Computed values

K<sub>2</sub>TlTaSe<sub>4</sub> in I-42m (-3.6% biaxial strain in the (001) plane) was studied in ωB97X, where its computed E<sub>g</sub> equals 7.30 eV. Within PBEsol, Sc2AlTl in Fm-3m (remark: without LO-TO splitting) is found to have an ω<sub>max</sub>(Γ) of 240 1/cm. Within r2SCAN, Ga5P4Sb in R3m is found to have an a of 3.949 Å, a cell length c of 48.50 Å, a calculated density of 4.519 g/cm^3, a mean nearest-neighbour distance of 2.381 Å, a shortest P–neighbor distance in the first coordination shell of 2.342 Å and a largest P–ligand distance in the first coordination shell of 2.401 Å. Within PBEsol, Ca<sub>4</sub>AsTe<sub>2</sub>Cl in I4/mmm is found to have a hole conductivity effective mass (directional harmonic mean) of 0.588 m₀, a G<sub>Hill</sub> of 23.59 GPa, a modulus of elasticity (Hill average) of 58.61 GPa, a stiffness matrix element C11 of 96.84 GPa and a stiffness matrix element C12 of 15.89 GPa. Cd3HgSn4Se4 in P3m1 was studied in HSE06 (remark: doubtful: the cells may differ in a second way, such as a distortion that only some of them made, so their differences needn't come from the stated change), where its mixing enthalpy with respect to P3m1 HgSnSe and P3m1 CdSnSe equals -22.21 meV atom⁻¹. CuHg<sub>2</sub>AlS<sub>4</sub> in I-42m was studied in PBEsol+D3(BJ), where its V/N equals 21.1 Å³/atom. SrZn<sub>2</sub>P<sub>2</sub> in I4/mmm was studied in PBEsol, where its ΔH<sub>f</sub> equals -0.63 eV per atom. Within PBEsol, Ba<sub>2</sub>CdTe<sub>2</sub>F<sub>2</sub> in P-4m2 is found to have a K<sub>0</sub> of 43 GPa. Mg<sub>2</sub>SiO<sub>4</sub> in P-3m1 (-1.2% uniaxial strain along [1-100]) was studied in PBEsol, where its lowest optical-branch frequency at the BZ center (negative for an imaginary mode) equals 143.6 1/cm, its average high-frequency dielectric constant equals 2.899 and its long-wavelength index of refraction (isotropic average) equals 1.703. Experimentally, unstrained Mg2SiO4 (olivine) has a refractive index of 1.651 (at 589 nm, mean index). Within PBEsol, CdZnS2 in R3m is found to have a lowest optical-branch frequency at the BZ center (negative for an imaginary mode) of 52.18 1/cm. Sr3CaSb8 in Cm was studied in vdW-DF-cx, where its mixing enthalpy with respect to P21/m SrSb<sub>2</sub> and P21/m CaSb<sub>2</sub> equals 5.191 meV atom⁻¹. IrPt<sub>5</sub> in C2/m was studied in r2SCAN, where its density of electronic states g(E) within roughly 0.2 eV on either side of the Fermi level equals 1.513 states/eV per atom.